- amorphous HfO2 with 6.7 OH per nm², reaction AcOH → OAc* + H* (by O-H scission; AcOH = acetic acid), 1.19 nm² cell: r2SCAN+rVV10 (remark: one patch of a glass that a learned potential made; other bonds change too) length of the new H-O bond in the product 0.98 Å, length of the new O-Hf bond in the product 2.26 Å
- Ti3B4 (space group Immm), r2SCAN structure, axes a < b < c: HSE06 + Boltzmann transport with a constant mean free path (remark: the same calculation in r2SCAN missed its lab check; so anisotropic that a polycrystal's value can lie far from the mean) ordinary weak-field Hall coefficient at 295 K (negative if electron-like) (field along a) 5.32 ×10⁻¹⁰ m³/C, ordinary weak-field Hall coefficient at 295 K (negative if electron-like) (field along b) 1.10 ×10⁻¹⁰ m³/C, ordinary weak-field Hall coefficient at 295 K (negative if electron-like) (field along c) -0.402 ×10⁻¹⁰ m³/C, ordinary weak-field Hall coefficient at 295 K (negative if electron-like) (averaged over directions) 2.00 ×10⁻¹⁰ m³/C
- amorphous Ta3N5, reaction Ta-N + HF → Ta-F + H-N of one molecule with one Ta-N bond, at one 2.11 Å bond picked for a low transition state, with the attacked Ta bonded to 7 N, and the leaving N to 3 Ta at angles of 91° and 138° to the bond: r2SCAN on r2SCAN+rVV10 geometries (remark: the same calculation in r2SCAN+rVV10 missed its lab check on reaction energies; a learned potential made the glass; other bonds change too; the search is unsure in glasses with a metal; the molecule splits at another bond first; the attacked bond doesn't fully break) reaction energy (from the free gas and the empty glass, negative if favourable) -0.70 eV
- reaction H2* → 2 H* on Al/Ni-terminated NiAl(110) precovered with 7.5 Cl per nm², periodic surface cell of 0.94 square nanometres: harmonic transition-state theory on rev-vdW-DF2 (remark: this method missed its lab check on clean surfaces' barriers) log10 of the forward rate constant in s⁻¹ (200 °C) 12.9, log10 of the forward rate constant in s⁻¹ (300 °C) 12.9, log10 of the forward rate constant in s⁻¹ (400 °C) 13.0, log10 of the backward rate constant in s⁻¹ (300 °C, per site at unit coverages) 7.6, log10 of the reaction probability per collision from the gas (300 °C, if the layer doesn't block it) -0.8
- methyl-functionalized amorphous SiO2 (model of SiOCH) with 2.8 Si-CH3/nm² and 1.4 OH/nm², reaction Ru(tmm)(CO)3 → Ru(tmm)(CO)2* + CO (Ru(tmm)(CO)3 = tricarbonyl(trimethylenemethane)ruthenium) at a full inhibitor layer of (dimethylamino)trimethylsilane (bound by SiMe3(NMe2) + H* → SiC3H9* + C2H7N; 0.7 per nm²), surface cell area 1.45 nm², p = 10 Pa: transition-state theory on optB88-vdW//r2SCAN+rVV10 (remark: not checked against measurements; one patch of a glass that a learned potential made; the slab may have a lower form; with estimated vibrations) Arrhenius activation energy of the reaction from the adsorbed state (250 °C) 1.80 eV, log10 of the rate constant of the reaction from the adsorbed state in s⁻¹ (250 °C) -4.3, log10 of the reverse rate constant in s⁻¹ (250 °C) 10.6, Arrhenius activation energy of desorption of the gaseous product (250 °C) 0.28 eV, log10 of the rate constant of desorption of the gaseous product in s⁻¹ (250 °C) 11.3, log10 of the reaction probability per collision (250 °C) -15.9
- gas-phase reaction GaBr3(SMe2) → GaBr3 + Me2S: a collision-limit estimate on ωB97M-V//PBE0-D3(BJ) (remark: not checked against measurements) log10 of an upper bound on the high-pressure rate constant in s⁻¹ (200 °C) 6.6, log10 of an upper bound on the high-pressure rate constant in s⁻¹ (300 °C) 8.6, log10 of an upper bound on the high-pressure rate constant in s⁻¹ (400 °C) 10.1
- SiH2Cl2 on Si(100)-(2×1) with each dimer atom capped by a single Cl, non-dissociative adsorption, θ = 0.85 nm⁻²: RPA+rSE@PBEsol//r2SCAN+rVV10 (remark: not checked against measurements) adsorption energy (negative if bound) -0.23 eV
- Ga-doped rutile TiO2 with 4 Ga replacing Ti and 2 O vacancies per 8 formula units, minimum-energy configuration among those examined, symmetry P1, at zero applied stress: GGA-PBEsol (remark: not checked against measurements; the rutile cell is probably only metastable) calculated band gap 2.28 eV